Calculated properties

1. amorphous In-Zn oxide (In:Zn = 5:1), O atom (bonded to 3 In and 1 Zn at 2.03 to 2.36 Å), defect-free, quenched sample 1: r²SCAN with semicore states (remark: such values missed their lab check; a learned potential made the glass) electric quadrupole coupling constant C_Q of the O-17 nucleus 2.14 MHz
2. pair of neutral Zn and Os atoms in vacuum, lowest-energy state found, μ > 0 for Os(δ+) polarity: scalar-relativistic r²SCAN dipole moment at R = 0.8 Å 4.19 D, dipole moment at R = 0.9 Å 3.98 D, dipole moment at R = 1 Å 3.54 D, dipole moment at R = 1.1 Å 3.00 D, dipole moment at R = 1.2 Å 2.45 D, dipole moment at R = 1.3 Å 1.96 D
3. Cl on S's site in free-standing monolayer MoS2 (2H) under 4% biaxial tension: r²SCAN+rVV10 with spin–orbit coupling (remark: depends on the cell's size; a carrier spreads over the cell; such values missed their lab check) donor level (+/0) above Ev 0.45 eV, donor level (+/0) below Ec 0.43 eV, (+1/0) charge transition level relative to the vacuum level -5.45 eV
4. an O vacancy holding one H in amorphous In-Ga-Zn oxide (In:Ga:Zn = 2:1:3): DD-PBE0 (remark: a learned potential made the glass; not checked against measurements; in r2SCAN it would probably ionise first at some sites) standard deviation among sites of the lowest barrier to a single H jump between cations, q = +1 0.80 eV, site-to-site standard deviation of the minimum single-hop barrier from metal-bound H to a hydroxyl, q = +1 0.34 eV
5. gas-phase ion-pair formation e⁻ + ZrCl3(Me-amd) → ZrCl2(Me-amd)⁺ + Cl⁻ + e⁻, Me-amd: N,N'-dimethylacetamidinato: ωB97M-V//ωB97X-D3(BJ) (remark: not checked against measurements) thermodynamic threshold (T = 0 K) 7.04 eV
6. interstitial O in amorphous In-Ga oxide (In:Ga = 1:1), at a site where it rests at charge 0 as a peroxide ion, with O bonded to Ga at 1.95 Å, and O bonded to Ga at 1.92 Å, Ga at 1.96 Å, Fermi level at the conduction band minimum, against ½O2: DD-PBE0 (remark: a learned potential made the glass; not checked against measurements, and a related check on crystals missed; a single hole may be bound too weakly; one site in one model) E^f (q = -1) -0.31 eV
7. erbium-doped wurtzite AlN (41.7% of cation sites), stress-free, single Al28Er20N48 special quasirandom structure, collective polarization reversal through the hexagonal-BN-like intermediate: r²SCAN+rVV10 (remark: not checked against measurements) polarisation switching barrier 155.6 meV per formula unit, end-point energy difference of the switching path (final minus initial) at fixed dopant arrangement -7.9 meV per formula unit, Ps along c (ΔP/2) 101.0 μC cm⁻²
8. sinoite (disilicon dinitride oxide), Ru_Si center: G0W0 from r²SCAN + r²SCAN relaxation energies (remark: less sure for a partly filled d or f shell; a charge may not be stable; the host's gap may be too narrow; not converged with the cell's size; not checked against measurements) double acceptor level (-/2-) above Ev 5.75 eV
9. InGaZnO4 in a low-density amorphous state at 5.53 g/cm³, Ga atom (bonded to 4 O; 3.93 Å from the defect) at interstitial H (charge +1; as a hydroxyl; nearest metals Ga at 2.3 Å, Zn at 2.6 Å, Zn at 2.9 Å, Zn at 3.6 Å and Zn at 3.6 Å): HSE06 on r²SCAN geometries (remark: such values missed their lab check; a learned potential made the glass; includes a lasting rearrangement of the glass) NQCC C_Q for Ga-71 17.6 MHz
10. indium monophosphide (InP), V_P–V_In, charge -1, spin 1/2, about C3v symmetry, nucleus: In with 4 P at 2.55 to 2.58 Å, 4.06 Å from the atom with the most spin, mean of 3 alike: PBEsol on HSE06 geometries (remark: this charge is never the stable one; the isotropic part lacks core polarization) indium-115 isotropic HFC constant 53.6 MHz, axial component of the ¹¹⁵In hyperfine tensor, (A∥ − a_iso)/2 3.34 MHz
11. indium zinc oxide (amorphous, 1 In per 3 Zn), In atom (bonded to 6 O; 2.60 Å from the defect) at interstitial H (charge -1; as a hydroxyl; nearest metals Zn at 2.2 Å, Zn at 2.4 Å, Zn at 2.4 Å, In at 2.6 Å and Zn at 2.7 Å): r2SCAN meta-GGA (remark: not checked against measurements; a learned potential made the glass; it may ionize in a larger cell; metals trap two of the electrons, and in HSE06 such forms are almost never as stable as charge +1; includes a lasting rearrangement of the glass; without the cell's charged background, about 0.2 eV higher per unit of positive charge; with the core hole its sign may differ) initial-state chemical shift of the In 1s binding energy from its mean in the defect-free film -0.49 eV, initial-state contribution to the In 1s binding energy shift, referenced to the same atom with no defect present -0.55 eV
12. gaseous CoOBr, name: bromooxocobalt: ωB97X-D3(BJ) zero-point vibrational energy 0.085 eV
13. an isolated pair of neutral O and Ar atoms, lowest electronic state found, relative to the separate atoms: scalar-relativistic MP2 (remark: not checked against measurements) pair potential V(r) at r = 0.1 Å 10678.7 eV, pair potential V(r) at r = 0.125 Å 7503.1 eV, pair potential V(r) at r = 0.15 Å 5545.4 eV, pair potential V(r) at r = 0.2 Å 3295.0 eV, pair potential V(r) at r = 0.25 Å 2081.8 eV, pair potential V(r) at r = 0.3 Å 1379.9 eV
14. CH3⁻ + CH2 channel of dissociative attachment to C2H5 in the gas phase, parent molecule: ethyl radical: CCSD(T)//ωB97X-D3(BJ) (remark: not checked against measurements) thermodynamic threshold (T = 0 K) 4.14 eV
15. gaseous WO2Cl2⁺, doublet, cation of: dichlorodioxotungsten: ωB97X-D3(BJ) oxygen–tungsten–oxygen angle 100 degrees
16. reaction CH* → C* + H* on Al/Sc-terminated Al3Sc(111) precovered with 14.6 N per nm², 1.16 nm² surface supercell: rev-vdW-DF2 (remark: this method missed its lab check on clean surfaces' barriers; the surface itself rearranges; the layer rearranges into a lower form than its reference; the layer has a lower arrangement that the search missed; the barrier may be too high, as the path starts above the reactants' lowest state; counts from the reactant's rearranged layer; may include a further rebuilding of the surface) activation barrier relative to the adsorbed reactant 1.86 eV
17. gaseous CoCp(CO)(thf), thf: tetrahydrofuran: r²SCAN-D4//PBE0-D3(BJ) (remark: a ground state's spin is unsure) EBS(MS = 0) − E(S = 1) 9.8 kJ mol⁻¹
18. the reaction Mo((CH3)3CN)* + O* → Mo(CH3C(CH2)(CH3)N)* + OH* on Mo(321): optB88-vdW//rev-vdW-DF2 (remark: the same calculation in rev-vdW-DF2 missed its lab check) E_act vs. separately adsorbed reactants 1.79 eV
19. m-ZrO2 (-111) slab in vacuum (P21/c, 5 cation layers), NH3 coverage of 3 per 44 Å² on each side: one-shot HSE06 on r²SCAN+rVV10 orbitals and geometries (remark: not checked against measurements; sensitive to the arrangement of H; the k-mesh can miss a band edge) ionization energy averaged over both surfaces 5.23 eV, electron affinity referenced to the mean vacuum level of the two surfaces 0.76 eV, theoretical bandgap (counting any surface states) 4.47 eV
20. S at the (11-21)[1-100] symmetric tilt grain boundary of hcp Ru, area per solute atom of 0.84 nm²: RPBE (remark: only its sign in r2SCAN was checked against measurements) Δ(2γ_int) per solute atom in the Rice-Wang model, solute in the as-cleaved position (negative = embrittling) -2.68 eV
21. gallium monophosphide (GaP), O_i center, charge state -2, free-carrier scattering neglected, defect concentration 1 × 10²⁰ cm⁻³, T = 300 K, RTA: r²SCAN + T-matrix and Boltzmann transport (remark: this method missed its lab check on dopants that give free carriers; the defect's scattering is probably a little low) phonon frequency at 50% cumulative lattice thermal conductivity 1.4 THz, mean free path below which phonons carry 50% of the heat 640 nm
22. surface reaction MoBr4* + SiI3* ⟶ MoBr3* + SiBrI3* on the Si-terminated Mo3Si(110) slab: harmonic transition-state theory on optB88-vdW//rev-vdW-DF2 (remark: the same calculation in rev-vdW-DF2 missed its lab check on barriers) log₁₀(k1/s⁻¹), forward step, per site with θ = 1 for each adsorbed reactant, T = 200 °C 1.9, log₁₀(k1/s⁻¹), forward step, per site with θ = 1 for each adsorbed reactant, T = 300 °C 3.8, log₁₀(k1/s⁻¹), forward step, per site with θ = 1 for each adsorbed reactant, T = 400 °C 5.1, log10 of the site-normalized backward rate constant in s⁻¹ at unit coverages, 300 °C 2.2
23. reaction CF3C(O)2CHC(CF3)O* → hfac* + O* on Cu(111), hfac: hexafluoroacetylacetonate: optB88-vdW//rev-vdW-DF2 (remark: not checked against measurements) ΔE_rxn (species adsorbed separately) 0.09 eV
24. amorphous TiSi2O6 with one added K atom, εF = Eg/2, referenced to the VBM: r²SCAN+rVV10 on r²SCAN geometries (remark: not checked against measurements; a learned potential made the glass) most stable charge state 1 e